Computed values

compound, symmetry, theory, remark, net magnetization [μ_B/atom]
monoclinic Nb6C, No. 12, DFT (r2SCAN), -, 0.00
SrHf7O15, P-1, DFT (r2SCAN), -, 0.00
rhombohedral AgPtSe2, No. 160, r2SCAN+rVV10, -, 0.00
monoclinic CuTi2O5, No. 15, r2SCAN+U, -, 0.00
hexagonal ScVO3, No. 186, r2SCAN+U, the magnetic order is undecided, 0.40
monoclinic NaTi(HF2)F4, No. 15, HSEsol, -, 0.00
hexagonal LiFe3Ni3SiP3, No. 187, DFT (r2SCAN), the magnetic order is undecided, 0.15
orthorhombic NdFeO3, -, DFT (r2SCAN), 4f moments left out, 0.00
monoclinic Sc2CrMoN5, No. 10, DFT (r2SCAN), the magnetic order is undecided, 0.00
triclinic GaSnTaS5, No. 1, r2SCAN+rVV10, -, 0.00
tetragonal LaCo2, No. 141, DFT (r2SCAN), -, 0.78
orthorhombic NiPd2F6, No. 60, r2SCAN+U, -, 0.00
Cu2NiO3, C2/m, r2SCAN+U, -, 0.00
monoclinic NiFe3O5F, No. 3, r2SCAN+U, -, 0.00
Zn2MnWS6, P1, r2SCAN+rVV10, the magnetic order is undecided, 0.16
rhombohedral GeTeSe4, No. 166, r2SCAN+rVV10, -, 0.00
monoclinic Fe32AsSe8S23, No. 8, DFT (r2SCAN), -, 0.00
orthorhombic SrAgAuGe, No. 59, DFT (r2SCAN), -, 0.00
rhombohedral Ca5Fe6O14, No. 148, DFT (r2SCAN), -, 0.00
LiAlH4, Pban, DFT (r2SCAN), -, 0.00
trigonal BaHfWO6, No. 149, DFT (r2SCAN), -, 0.00
orthorhombic Ba3ZrO5, No. 71, DFT (r2SCAN), -, 0.00
monoclinic CrHf7N4, No. 6, DFT (PBEsol), -, 0.00
trigonal Rh2SbTe6, No. 162, DFT (r2SCAN), -, 0.00
triclinic Sr3NiO5, No. 2, r2SCAN+U, the magnetic order is undecided, 0.06
tetragonal Fe3Pt4Cu, No. 123, DFT (r2SCAN), -, 1.42
hexagonal Y3B, No. 182, DFT (r2SCAN), -, 0.38
orthorhombic La2AlWN5, No. 19, DFT (r2SCAN), -, 0.00
trigonal Ru7C, No. 164, DFT (r2SCAN), -, 0.00
orthorhombic CoPd5Si2, No. 31, DFT (r2SCAN), -, 0.00
tetragonal Co4Mn4Al3SiP4N16, No. 81, DFT (r2SCAN), -, 0.28
hexagonal Hf3Fe2CuSn3, No. 189, DFT (r2SCAN), -, 0.00